DFT results

Calculations on Pb solute atom in the Σ9 (221)/[1-10] symmetric tilt GB of face-centred cubic Au (one impurity atom per 0.77 nm²) with PBEsol (remark: only its sign in r2SCAN was checked against measurements) yield a Rice-Wang change in work of separation per solute atom, solute at its most stable site on either fracture surface (negative if embrittling) of -0.97 eV.
Calculations on the reaction BuPO3H2 → O2P(OH)Bu* + H* (by O-H scission; BuPO3H2 = butylphosphonic acid) on disordered RuO2 layer on Ru(0001), with 3.8 OH per nm² (a model of ruthenium's native oxide) (1.57 nm² cell) with r2SCAN+rVV10 (remark: a structure isn't fully relaxed; one patch of a glass that a learned potential made) yield a d_TS(H–O) of the bond formed in the reaction of 1.23 Å, a d_TS(O–H) of the bond cleaved in the reaction of 1.15 Å and a lower bound for the imaginary normal-mode frequency of the first-order saddle point of 327 cm⁻¹.
With HSE06, we obtain for baddeleyite-type (P21/c) Hf0.5Zr0.5O2 with La substituting 6.25% of the cations, dopant-compensating vacancies on 1.56% of the O sites and additional uncompensated vacancies on 3.12% of the O sites (relaxed lattice parameters and positions (zero stress), one Hf15Zr15La2O61 SQS, no configurational averaging) (remark: not checked against measurements) a theoretical energy band gap (counting any defect levels) of 1.3 eV.
Calculations on an O atom (bonded to 3 Ga; 2.79 Å from the defect) at interstitial H (charge -1; as H on metal; nearest metals Ga at 1.6 Å, Ga at 2.0 Å, Ga at 2.7 Å, Ga at 2.8 Å and Ga at 3.2 Å) in amorphous form of Ga2O3 with HSE06 on r2SCAN geometries (remark: such values missed their lab check; a learned potential made the glass; usually not the lowest form at this charge) yield an oxygen-17 quadrupolar coupling C_Q of 7.23 MHz.
With rev-vdW-DF2, we obtain for the band of the bend of OH bonded to Hf (one mode per cell) at the reacting site before the step OH* + EtSH → SEt* + H2O on hydroxylated monoclinic HfO2(-111), with 2.3 terminal OH and 2.3 bridging OH per nm² (1.3 nm² cell) (remark: not checked against measurements) an IR intensity per cell from the dynamic dipole normal to the surface of 23 km/mol.
With B2GP-PLYP-D3(BJ)//ωB97X-D3(BJ), we obtain for the gas-phase ion-pair formation e⁻ + SiCl2(NEtMe) → SiCl2⁻ + NEtMe⁺ (rearranged) + e⁻ (remark: not checked against measurements) a thermochemical threshold E_th(0 K) of 6.32 eV.
With r2SCAN+rVV10, we obtain for wurtzite AlN containing 16.7 at.% lanthanum relative to total cations ((0001) film, ε_xx = ε_yy = +3%, single SQS cell (Al40La8N48), lowest unconstrained switching pathway found, 48 f.u. switched) a transition-state volume per cation of 24.87 Å^3, an axial ratio c/a of the saddle-point configuration of 1.538 and a theoretical energy band gap (at the transition state) of 2.4 eV.
Calculations on gaseous HfMeF (name: fluoro(methyl)hafnium) with ωB97M-V//ωB97X-D3(BJ) (remark: not checked against measurements) yield a vertical detachment energy of the anion of 0.62 eV.